Simulation summary

Formula & Space group & Case & Theory & Remark & Result \\
\hline
amorphous hydrogenated silicon carbide (a-SiC:H) containing 42 at.% hydrogen (Si$_{40}$C$_{44}$H$_{60}$ model) & - & one H2O molecule, at one cell's bottleneck, centred 1.56 Å from the nearest atom of the undisturbed glass, closest contact H to H 1.37 Å & PBE0-D3(BJ) on r2SCAN+rVV10 geometries & not checked against measurements; the glass is a bond-switching model & barrier to permeation (highest point of the easiest path through the glass, relative to the free gas) 1.19 eV; barrier to diffusion (highest point of the easiest path through the glass, relative to the lowest site) 1.40 eV \\
CH$_{3}$-terminated amorphous SiO$_{2}$ (4.1 Si-CH$_{3}$ nm⁻²) & - & Cl atom (bonded to Si of the surface) of reacted SiCl4 (split into Cl3Si (on O) and Cl (on Si)), coverage 0.69 per nm² & HSE06 ΔSCF on r2SCAN+rVV10 geometries & its lab check passed, but had no case like this; one small patch, and a learned potential made the glass; other products may be lower & core-level Cl 2p3/2 binding energy (from the vacuum level of the adsorbate-free surface, calibrated to one measured line) 205.20 eV \\
Al$_{2}$O$_{3}$ (amorphous, 7.2 surface F per nm²) & - & C atom (bonded to 3 H and Al; one of 2 alike) of intact adsorbed AlMe3, coverage 0.90 per nm² & r2SCAN+rVV10 & one small patch, and a learned potential made the glass; the surface is metastable, as it has a lower form; partly dissociated, with a bond stretched by over 18%; at best metastable, as a reacted form is lower; a bond of the surface opens & bond length C-H 1.09 Å; bond length C-Al 1.93 Å; height above the adsorbate-free surface's top heavy atom 1.6 Å \\
elementary step CH$_{2}$NH$_{2}$* + * → CH$_{2}$NH* + H* on tetragonal WSi$_{2}$(112) with Si termination & - & - & harmonic transition-state theory on rev-vdW-DF2 & this method missed its lab check on barriers & log10 of the forward rate constant in s⁻¹ (200 °C) 3.8; log10 of the forward rate constant in s⁻¹ (300 °C) 5.4; log10 of the forward rate constant in s⁻¹ (400 °C) 6.5; log10 of the backward rate constant in s⁻¹ (300 °C, per site at unit coverages) 1.6 \\
InGaZnO$_{4}$ in the amorphous phase & - & Zn atom (bonded to 5 O; 2.93 Å from the defect) at an O vacancy (charge 0; the missing O was bonded to 1 In and 2 Ga; nearest metals Ga at 1.6 Å, Ga at 1.8 Å, In at 2.3 Å, Zn at 2.9 Å and Zn at 3.0 Å) & LAK on r2SCAN geometries & such values missed their lab check; a learned potential made the glass & quadrupole coupling C_Q of ⁶⁷Zn -15.2 MHz \\
Ni$_{2}$In$_{3}$ & No. 164 & - & PBEsol & not checked against measurements & ballistic conductance per area (across the (0001) plane) 0.446 ×10¹⁵ S/m²; ballistic conductance per area (across the (10-10) plane) 0.571 ×10¹⁵ S/m²; ballistic conductance per area (across the (11-20) plane) 0.557 ×10¹⁵ S/m²; ballistic conductance per area (across the (10-11) plane) 0.544 ×10¹⁵ S/m²; ballistic conductance per area (mean over all planes) 0.533 ×10¹⁵ S/m² \\
clean C54-TiSi$_{2}$(001) surface & - & MoO2Cl2 adsorbed on a full inhibitor layer of (dimethylamino)trimethylsilane (bound by SiMe3(NMe2) → SiC3H9* + C2H6N*; 1.3 per nm²), 1.57 nm² cell & transition-state theory on optB88-vdW//r2SCAN+rVV10 & not checked against measurements; the slab has a lower form; with estimated vibrations & Arrhenius activation energy of molecular desorption (400 °C) 4.52 eV; log10 of the rate constant of molecular desorption in s⁻¹ (250 °C) -24.3; log10 of the rate constant of molecular desorption in s⁻¹ (400 °C) -14.6; log10 of the rate constant of molecular desorption in s⁻¹ (550 °C) -8.4 \\
gas-phase dissociative electron attachment e⁻ + GaMe(OMe)2 → GaMe(OMe)⁻ + OCH3 & - & - & PBE0-D3(BJ)//ωB97X-D3(BJ) & not checked against measurements & thermochemical threshold energy at 0 K 2.28 eV \\
T-phase (P42/nmc) HfO$_{2}$ (101) film with 4 layers of metal ions and vacuum on both sides & - & indexed on a 3.6 × 3.6 × 5.2 Å cell, bare & HSE06 on r2SCAN+rVV10 geometries & not checked against measurements; the k-mesh can miss a band edge & ionisation energy (mean of both faces) 7.85 eV; electron affinity (mean of both faces) 1.94 eV; calculated band gap (counting any surface states) 5.90 eV \\
α-AlF3(11-20) & - & reaction Al* + F* + CH4(g) → Al(CH3)* + HF(g) at a top Al atom (originally bonded to 5 F), 1.39 nm² cell & HSE06-D3(BJ)//r2SCAN+rVV10 & not checked against measurements & reaction energy of the ligand's uptake 1.72 eV \\
beta-Ga$_{2}$O$_{3}$ & No. 12 & N incorporated on the O sublattice ($\mathrm{N_{O}}$), on the O site with 4 Ga neighbours at a mean 2.01 Å, net spin 1 μB at charge 0 and 0 μB at charge -1, in a metastable form at charge 0 & HISS & such values missed their lab check & emission width at 0 K (electron capture at charge 0) 0.59 eV \\
BiPtTe & No. 198 & r2SCAN structure & HSE06 & without dispersion, so weakly bound layers or chains may lie too far apart & product ρλ of resistivity and mean free path (constant mean free path) 19.9 ×10⁻¹⁶ Ω m² \\
gas-phase dissociative electron attachment e⁻ + Ir(MeCp)(C2H4)2 → Ir(C2H4)2 + MeCp⁻ & - & - & PBE0-D3(BJ)//ωB97X-D3(BJ) & not checked against measurements & thermochemical threshold energy at 0 K 2.18 eV \\
clean molybdenum (110) surface & - & reaction [C6H17N2Si]* + Mo(NMe2)4 → NMe2* + [C6H17N2Si]Mo(NMe2)3* (Mo(NMe2)4 = tetrakis(dimethylamido)molybdenum) at a full inhibitor layer of bis(dimethylamino)dimethylsilane (bound by SiMe2(NMe2)2 → SiC6H17N2* + ½ H2; 2.0 per nm²), 1.54 nm² cell, gas at 10 Pa & transition-state theory on optB88-vdW//r2SCAN+rVV10 & not checked against measurements; a structure isn't fully relaxed; from a constrained structure, not a true saddle; its electronic state is in doubt; the final products' energy is unknown; with estimated vibrations & log10 of the net rate per site in s⁻¹, ignoring competing reactions (150 °C) -40.9; log10 of the net rate per site in s⁻¹, ignoring competing reactions (250 °C) -34.1; log10 of the net rate per site in s⁻¹, ignoring competing reactions (350 °C) -29.5 \\
vacant O site near the boundary between non-crystalline Al$_{2}$O$_{3}$ and non-crystalline InGaZn$_{4}$O$_{7}$ & - & 0.2 Å into the amorphous InGaZn4O7 from interface 2, total charge +1, reaction: H in the O vacancy → the vacancy + H on a nearby anion & HISS & one path at one site in one model; may include a change elsewhere in the stack; not checked against measurements & forward barrier 1.81 eV \\
amorphous Ga-Zn oxide (Ga:Zn = 5:1) & - & O atom (neighbours Ga at 1.81 Å (which has 4 O), Ga at 1.85 Å (4 O), Zn at 1.99 Å (4 O)), defect-free, quenched sample 2 & HSE06 ΔSCF on r2SCAN geometries & not checked against measurements; a learned potential made the glass & core-level O 1s binding-energy shift (relative to its element's mean in the defect-free film) 0.17 eV \\
substrate-free film of 6 cation layers cut parallel to (10$\bar{1}$0) from a wurtzite-type ZnO crystal (P63mc) & - & 2×1 cell, with 1 × (O added as a peroxide) on each face per 34 Å² cell & one-shot HSE06 on r2SCAN+rVV10 orbitals and geometries & not checked against measurements; the k-mesh can miss a band edge & ionisation energy (mean of both faces) 7.43 eV; electron affinity (mean of both faces) 5.42 eV; calculated band gap (counting any surface states) 2.01 eV \\
bare Ru(0001) & - & C atom (in CH3; bonded to 3 H, and to 3 Ru of the surface) of reacted ZnMe2 (split into CH3Zn (on Ru) and CH3 (on Ru)), coverage 0.99 per nm² & r2SCAN+rVV10 & other products may be lower & shortest bond length C-H 1.11 Å; longest bond length C-H 1.12 Å; shortest bond length C-Ru (to the surface) 2.28 Å; longest bond length C-Ru (to the surface) 2.29 Å; height above the adsorbate-free surface's top heavy atom 1.7 Å \\
otherwise clean Si$_{0.25}$Ge$_{0.75}$(001)-2×1 & - & reaction H* + H* → H2(g) (recombinative desorption) at the two atoms of one dimer (Si-H and Si-H), 2.51 nm² cell & rev-vdW-DF2//r2SCAN+rVV10 & r2SCAN+rVV10 missed its lab check on barriers; one random arrangement of the alloy & activation barrier 2.26 eV; reverse barrier (from the adsorbed products) 0.63 eV \\
gaseous Ta(NtBu)(NH2) & - & name: amido(tert-butylimido)tantalum & ωB97M-V//ωB97X-D3(BJ) & not checked against measurements; spin-contaminated & anion vertical detachment energy 1.21 eV \\
gas-phase dissociative ionization e⁻ + Ni(CO)3(NCMe) → Ni(CO)3⁺ + MeCN + 2 e⁻ & - & NCMe: acetonitrile & PBE0-D3(BJ)//ωB97X-D3(BJ) & not checked against measurements; the double hybrid and the other functionals disagree & thermochemical threshold energy at 0 K 8.45 eV \\
ligand-exchange pathway from GeH$_{4}$ + SiH$_{2}$Cl$_{2}$ to GeH$_{3}$Cl + SiH$_{3}$Cl in the gas phase & - & - & r2SCAN-D4//ωB97X-D3(BJ) & not checked against measurements & reaction enthalpy at 298 K 30.7 kJ/mol \\
reaction of HF with Si(OH)F$_{2}$–OSiH$_{3}$ (model compound for SiO$_{2}$) that cleaves the Si–O linkage in aqueous solution & - & 3 further explicit waters, etchant at 1 mol/L, associative path & r2SCAN-D4/SMD//B3LYP-D4 & this method missed its lab check; in ωB97M-V/SMD it lies below a neighboring minimum, so is no barrier from that side & Gibbs energy of the second transition state relative to the separated reactants (H transfer, 25 °C) 19.4 kJ/mol \\
MgO & - & Na incorporated on the Mg sublattice ($\mathrm{Na_{Mg}}$), charge -1, no free-carrier scattering, 1e20 defects/cm³ & r2SCAN + T-matrix and Boltzmann transport & this method missed its lab check on dopants that give free carriers; the defect's scattering is probably a little low & mean phonon-defect scattering rate from the force-constant change alone (2 THz) 0.052 ns⁻¹; mean phonon-defect scattering rate from the force-constant change alone (3 THz) 0.30 ns⁻¹; mean phonon-defect scattering rate from the force-constant change alone (4 THz) 0.98 ns⁻¹; mean phonon-defect scattering rate from the force-constant change alone (6 THz) 5.3 ns⁻¹; mean phonon-defect scattering rate from the force-constant change alone (8 THz) 37 ns⁻¹; mean phonon-defect scattering rate from the force-constant change alone (12 THz) 82 ns⁻¹ \\